Calculated properties

## KCsTeSe in P3m1, #156, -1.2% strain applied along the [11$\bar{2}$0] axis
WC results
electron effective mass: 0.37 mₑ

## InSiO$_3$ in P$\bar{3}$1m, #162, -3% axial strain along [1$\bar{1}$00] at fixed cross-section
LDA results
electron effective mass: 0.33 mₑ

## ZrSn$_2$HfS$_8$ in C2/m, #12
PBEsol results
electron effective mass: 0.28 mₑ

## AlIn$_4$P$_4$As in I$\bar{4}$m2, #119
PBEsol results
electron effective mass: 0.07 mₑ

## MnGe2O5 in P-1
r2SCAN results
remark: not the ground state
electron effective mass: 0.31 mₑ

## AuLa$_2$LiO$_2$Te$_2$ in P$\bar{4}$m2, #115
TM results
remark: doubtful
electron effective mass: 0.29 mₑ

## PbSr$_3$H$_2$ in Cmcm, #63
HISS results
electron effective mass: 0.24 mₑ

## Se in C2/c, #15
r²SCAN+D3(BJ) results
electron effective mass: 0.77 mₑ

## C$_{20}$H$_{14}$N$_2$ in P$\bar{1}$, #2, external pressure of 1 GPa
HSE06+D3 results
electron effective mass: 2.72 mₑ

## CH$_6$BF$_4$N$_3$ in R3m, #160, external pressure of 6 GPa
HISS results
electron effective mass: 1.77 mₑ

## NaAg3HfTe4 in P-43m, +2.4% uniaxial strain along [001]
LDA results
electron effective mass: 0.40 mₑ

## MnCs$_2$Cl$_4$ in I4/mmm, #139
HSE06 results
remark: not the ground state; doubtful: the result may have an error that comes from the set-up or the analysis
electron effective mass: 0.60 mₑ